r2SCAN ΔSCF on HSE06 geometries run on all-amorphous Al2O3-on-SiO2 stack, O atom (bonded to 3 Al at 1.78 to 1.88 Å; 2.6 Å from the defect's centre; 5.4 Å into the amorphous Al2O3 from the interface) at an O vacancy (charge -2; 5.2 Å into the amorphous Al2O3 from the interface) in a stack (remark: atoms' shifts narrowly missed their lab check; one small model of the interface) finished: core-level O 1s binding-energy shift (relative to the mean line inside the amorphous Al2O3 without the defect) = -0.83 eV
r2SCAN+rVV10 run on short-circuited RuO2(100)/Hf0.5Zr0.5O2(001)/RuO2(100) capacitor with a polar Pca2_1 film and O-terminated electrodes, 10 cation planes thick, ordered alloy, rutile RuO2 strained to fit the film, abrupt single-domain model, polarization counted from cubic fluorite, planes counted from the interface that the polarization points away from (remark: not checked against measurements) finished: out-of-plane polar cation-anion offset in cation plane 2 = 0.19 Å, out-of-plane polar cation-anion offset in cation plane 3 = 0.22 Å, out-of-plane polar cation-anion offset in cation plane 4 = 0.23 Å, out-of-plane polar cation-anion offset in cation plane 5 = 0.23 Å, out-of-plane polar cation-anion offset in cation plane 6 = 0.23 Å, out-of-plane polar cation-anion offset in cation plane 7 = 0.23 Å
DD-PBE0 on HSE06 geometries run on 4H-SiC, antisite Si on the C sublattice neighboring substitutional vanadium on the Si site, 4H polytype, charge 0, spin 1/2, on the quasi-cubic site of C and the quasi-cubic site of Si, about C1 symmetry, nucleus: C with 3 Si at 1.85 to 1.86 Å and 1 V at 1.99 Å, 1.99 Å from the atom with the most spin finished: isotropic ¹³C hyperfine coupling a = -11.5 MHz, axial ¹³C hyperfine coupling b (A∥ = a + 2b) = 2.85 MHz, net spin on the atom (in its Voronoi cell) = 0.018 electrons
HSE06 on r2SCAN geometries run on a-InGaZnO (In:Ga:Zn = 3:2:1), Ga atom (neighbours O at 1.86, 1.88, 1.94 and 2.10 Å; H at 1.63 Å; nearest metal Zn at 3.12 Å; 1.63 Å from the defect) at an O vacancy holding one H (charge +1; as H on metal; the missing O was bonded to 1 In, 2 Ga and 1 Zn; nearest metals Ga at 1.8 Å, In at 2.0 Å, Ga at 2.6 Å, Zn at 3.1 Å and Ga at 3.2 Å) (remark: such values missed their lab check; a learned potential made the glass) finished: quadrupole coupling C_Q of ⁷¹Ga = -9.9 MHz, field-gradient asymmetry η = 0.41
LAK on r2SCAN geometries run on amorphous gallium-zinc oxide (1:1 Ga:Zn), Ga atom (bonded to 4 O; 3.21 Å from the defect) at an O vacancy holding two H (charge +2; as one H on metal and a hydroxyl; the missing O was bonded to 2 Ga and 1 Zn; nearest metals Ga at 1.7 Å, Ga at 1.9 Å, Zn at 2.3 Å, Zn at 2.7 Å and Ga at 3.4 Å) (remark: such values missed their lab check; a learned potential made the glass) finished: quadrupole coupling C_Q of ⁷¹Ga = 10.4 MHz
RPBE//rev-vdW-DF2 run on SiIN(C(CH3)(NCH3))(CH3) adsorbed on NiSi(010) with mixed Ni/Si termination (lattice axes ordered b < a < c) (remark: the same calculation in rev-vdW-DF2 missed its lab check) finished: formation energy (against CH4(g), NH3(g), SiH4(g), HI(g) and H2(g)) = 3.70 eV
r2SCAN on r2SCAN+rVV10 geometries run on bare cubic TaN(100), distorted, surface N atom (bonded to 5 Ta, and to W of the adsorbate; 0.5 Å below the adsorbate-free surface's top heavy atom) beside reacted W(NtBu)2(NMe2)2 (split into C10H24N3W (on N and Ta) and C2H6N (on Ta)), coverage 0.65 per nm² (remark: the thin slab distorts; the surface is metastable, as it has a lower form; other products may be lower) finished: Bader charge of N (ground state) = -1.77 e, Bader charge of N (with the core hole, counting its charge) = -1.47 e
r2SCAN meta-GGA run on α-quartz GeO2, substitutional Y on the Ge site neighboring the O vacancy, net charge +1 e finished: Bader charge of Ge (one atom 5.1 Å from the defect's centre) = 2.49 e, Bader charge of Ge (one atom 5.3 Å from the defect's centre) = 2.49 e, Bader charge of O (one atom 6.6 Å from the defect's centre) = -1.23 e
GGA-PBEsol run on cubic Sc2O3, Zr interstitial migration, path: the lowest for long-range travel, charge +4 (remark: not checked against measurements) finished: migration barrier = 2.53 eV, migration volume (positive if pressure raises the barrier) = 8.1 Å³, slope of the migration barrier with tensile biaxial strain in the (001) plane (minimum over orientations) = -183 meV/%, slope of the migration barrier with tensile biaxial strain in the (001) plane (maximum over orientations) = -49 meV/%, slope of the migration barrier with tensile strain under uniaxial stress along [110] (minimum over orientations) = -84 meV/%, slope of the migration barrier with tensile strain under uniaxial stress along [110] (maximum over orientations) = 3 meV/%
PW6B95-D3(BJ)//ωB97X-D3(BJ) run on exchange reaction WO2(C2H5)Cl(g) + Zn(C2H5)2(g) → WO2(C2H5)2(g) + Zn(C2H5)Cl(g) (remark: not checked against measurements; DFT didn't confirm the whole path; the saddle lies below the separated products; part of the path wasn't followed, so the barrier may be higher) finished: transition-state enthalpy at 298 K (relative to the separated reactants, singlet path) = -49.7 kJ/mol
HSE06 on r2SCAN geometries run on C2/m β-Ga2O3 with 5.56% I-for-O substitution (3.2×10²¹ dopants per cm³), neutral dopants repeated periodically, site with 3 Ga neighbors of which 1 tetrahedral, r2SCAN lattice constants of the undoped host, SOC neglected (remark: this method missed its lab check) finished: theoretical change in the band gap (undoped host with as many electrons in jellium) = -0.297 eV, rise of the absorption edge (undoped host with as many electrons in jellium) = 1.768 eV, optical effective mass (undoped host with as many electrons in jellium) = 0.539 m_e, unscreened plasma energy (undoped host with as many electrons in jellium) = 2.85 eV
r2SCAN ΔSCF on r2SCAN+rVV10 geometries run on α-cristobalite SiO2(101) with 4.9 single silanols per nm², C atom (in C3H8Si; bonded to 3 H and Si; one of 2 alike) of the adsorbed product of the step O-SiMe3* + H → O-SiMe2(CH2)* + H2 (earlier: SiMe3(NMe2) binds at O-H and loses NMe2 as HNMe2), coverage 0.61 per nm² (remark: not checked against measurements; the product may have lower forms) finished: core-level C 1s binding-energy shift (relative to C bonded to 3 H and Si in gaseous SiMe3(NMe2)) = 0.06 eV
DFT-LDA run on polar orthorhombic (Pca21) Hf0.5Zr0.5O2 with Sr on 6.25% of the cation sites and compensating vacancies on 3.12% of the O sites, (001) film at -2% biaxial strain, one quasi-random Hf15Zr15Sr2O62 cell, uniform polarization reversal with oxygen crossing the cation planes, through Pbcm (remark: not checked against measurements) finished: switching barrier = 113.4 meV per formula unit, energy of the reversed state relative to the start, with the dopants left in place = 0.2 meV per formula unit, spontaneous polarization (half the charge switched along c) = 62.3 μC/cm²
LAK on r2SCAN geometries run on amorphous gallium-zinc oxide (5:1 Ga:Zn), Ga atom (neighbours O at 1.88, 1.93, 2.04 and 2.19 Å; H at 1.71 Å; nearest metal Ga at 2.67 Å; 1.71 Å from the defect) at an O vacancy holding one H (charge 0; as H on metal; the missing O was bonded to 2 Ga and 1 Zn; nearest metals Ga at 1.8 Å, Zn at 2.0 Å, Ga at 2.2 Å, Ga at 2.6 Å and Ga at 2.8 Å) (remark: a learned potential made the glass; it may ionize in a larger cell; this form is never the stable one in HSE06) finished: net s spin on the atom (in its PAW sphere) = 0.019 electrons, net p spin on the atom (in its PAW sphere) = 0.021 electrons, net d spin on the atom (in its PAW sphere) = 0.013 electrons
RPBE//rev-vdW-DF2 run on CH3CH2O* on C6H6-precovered Mo(110), 1.7 C6H6 nm⁻², surface cell area 1.75 nm² (remark: the same calculation in rev-vdW-DF2 missed its lab check on clean surfaces; the clean surface's cell may differ in width) finished: change in adsorption energy from the clean surface (positive if weaker) = 0.29 eV
DD-r2SCAN run on wurtzite GaN (space group P63mc), Al on Ga's site next to Zn on Ga's site, net spin 1 μB at charge 0 and 0 μB at charge -1 (remark: from an extrapolated curve; such values missed their lab check) finished: relaxation energy (charge 0, from the geometry of charge -1) = 0.48 eV, Huang Rhys factor (charge 0, from the geometry of charge -1) = 15